With DFT-PBEsol, we obtain for Mg2Cd2Se3Te (R3m) a C13 of 31.33 GPa, a C33 of 70.80 GPa, a C44 of 12.10 GPa, a Poisson's ratio (Hill) of 0.358, a longitudinal sound velocity vl (polycrystalline) of 3.745 km/s and a polycrystalline shear wave velocity of 1.763 km/s.
Calculations on intermetallic CaPdCuZn (R3m) with v2-sregTM yield a D(E) averaged from about 0.2 eV below to about 0.2 eV above EF of 0.419 states/eV per atom and a Fermi velocity averaged over the Fermi surface of 7.606 10⁵ m/s.
Calculations on Nb2Rh2AsP (P21/m) with DFT (LDA) yield a D(E) averaged from about 0.4 eV below to about 0.4 eV above EF of 0.614 states/eV per atom.
Calculations on the (100) Cd2STe surface (Pmn21) (8.7 Å film) with BLYP+D3 yield an electron affinity χ of 3.62 eV.
With optB86b-vdW, we obtain for the (001) RuSeTe surface (P21/c) (12.3 Å film) a theoretical energy band gap of 0.55 eV.
Calculations on the Ti_Zr defect (site 3 of 4) in HfZr4CN4 (I4mm) (1 in 20) with DFT-PBEsol yield an energy of substitution of 0.44 eV.
With r2SCAN+D3(BJ)-ATM, we obtain for the B_i[0] defect in hafnium tantalum carbide (Hf5Ta2C7) (P-1) (28-atom cell, from the pure elements) (remark: doubtful: it includes the strain energy of another functional's geometry) a ΔEf of 3.77 eV.
With optB88-vdW, we obtain for the In_i[0] defect in hafnium indium telluride (Hf4InTe8) (R-3m) (26-atom cell, from the pure elements) a ΔEf of 0.33 eV.
Calculations on S substituting for O (site 2 of 3) in Ba2Sc2O5 (Pbam) (1 in 20) with DFT-HSE06 yield a cell length a of 5.975 Å, a lattice parameter b of 11.75 Å, a length of lattice vector c of 4.139 Å, an avg. dopant–NN distance (2 neighbors) of 2.416 Å and a relative change in volume per atom of 3.690 %.
Calculations on MgPd6Ag5 (C2/m) with DFT-r2SCAN yield a D(E) averaged from about 0.4 eV below to about 0.4 eV above EF of 0.401 states/eV per atom.
Calculations on the V_Cu[0] defect in Ag2CuPO4 (P1) (32-atom cell) with DFT-r2SCAN (remark: doubtful: two programs disagree under PBEsol) yield a M_tot per cell of 1 Bohr magnetons.
Calculations on a (101) slab of barium rhodium germanide (BaRh2Ge2) (I4/mmm) (3.9 Å film) with BEEF-vdW (remark: doubtful: it includes the strain energy of another functional's geometry) yield an E_surf of 1.08 J m⁻².